Computed values

* amorphous InGaZnO4 quenched at 3 K/ps, O atom (bonded to 1 In and 2 Ga; 2.92 Å from the defect) at an O vacancy holding two H (charge +2; as one H on metal and a hydroxyl; the missing O was bonded to 1 In, 1 Ga and 1 Zn; nearest metals In at 2.0 Å, Ga at 2.0 Å, Zn at 2.5 Å, Zn at 2.9 Å and Ga at 2.9 Å): LAK on r2SCAN geometries (remark: such values missed their lab check; a learned potential made the glass) ¹⁷O quadrupolar coupling constant C_Q 4.68 MHz